| Crystal | System | Functional | Remark | Energy of the transition state relative to the neutral passivated site alone and a hole at the valence edge of Si0.75Ge0.25 [eV] |
|---|---|---|---|---|
| SiO2 on Si0.75Ge0.25(001) strained to Si | Si dangling bond (backed by two Si and one Ge, a centre of the Pb family) near the interface, 0.9 Å into the Si0.75Ge0.25 from interface 1, total charge +1, reaction: Si-H → bare Si + H in a nearby bond | hybrid DFT (HSE06) | one path at one site in one model; more than one step, with one saddle converged; this method missed its lab check | 2.71 |